At the DFT-r2SCAN level, SrSi2-type BaSi2 (-1.5% (001) biaxial strain) shows a strain energy of 3.847 meV atom⁻¹ and an average in-plane stress (σxx + σyy)/2 (tensile > 0) of -1.588 GPa.
At the PET-OMat-S (machine-learned potential) level, TiCr5Ga2 (space group P-4m2) (uniaxial strain ε = +3% along [100]) shows a strain energy of 8.241 meV atom⁻¹ and a uniaxial stress (+ tensile, − compressive) of 6.791 GPa.
According to DFT-r2SCAN, ordered Hf0.5Ti0.5Si2 (space group F222) (+2.4% biaxial (001) strain at constant perpendicular cell length) (remark: doubtful) has a strain energy of 16.70 meV atom⁻¹.
At the MACE-MPA-0 (machine-learned potential) level, CuAg7 (space group Fm-3m) (-1% (100) biaxial strain) shows a strain energy of 1.512 meV atom⁻¹ and an average in-plane stress (σxx + σyy)/2 (tensile > 0) of -1.394 GPa.
At the DFT-r2SCAN level, MgCu2O3 (space group Pmmn) (-0.5% uniaxial strain along [100]) shows a strain energy of 0.293 meV atom⁻¹ and a uniaxial stress (+ tensile, − compressive) of -1.498 GPa.
At the PET-MAD-S 1.6 (machine-learned potential) level, HfTaV2C4 (space group C2/m) (+4.5% uniaxial strain along [100], other dimensions held) shows a strain energy of 23.89 meV atom⁻¹ and a uniaxial stress (+ tensile, − compressive) of 16.06 GPa.
At the Stillinger-Weber (force field) level, wurtzite ZnSe (uniaxial strain ε = -1.5% along [11-20]) shows a strain energy of 1.142 meV atom⁻¹ and a uniaxial stress (+ tensile, − compressive) of -1.069 GPa.
According to DFT (LDA), 4H-Ge (space group P6_3/mmc) (uniaxial strain ε = +3% along [0001]) has a strain energy of 8.761 meV atom⁻¹ and a uniaxial stress (+ tensile, − compressive) of 4.142 GPa.